Simulation summary

| crystal | symmetry | case | functional | remark | result |
|---|---|---|---|---|---|
| K2MnSe2 | Ibam | neutral H interstitial (H_i), 30-atom cell | PBEsol+DMFT | not the ground state | largest lasting moment of a d shell in the paramagnet 4.742 μB; largest instantaneous moment of a d shell 4.769 μB |
| Ca6TiO8 | Fm-3m | neutral Ti-on-Ca antisite, 30-atom cell | revPBE0 | doubtful: the cells may be in different spin or electronic states, so their differences needn't come from the stated change | theoretical widest gap near the Fermi level 1.644 eV |
| SrNi2Ge2(101) surface | I4/mmm | 11.5 Å film | GGA-PBEsol | - | surface energy 1.19 J/m² |
| ZnAs2 | P21/c | (001) surface, 3.9 Å film | GGA-PBEsol | - | ionization potential 5.23 eV |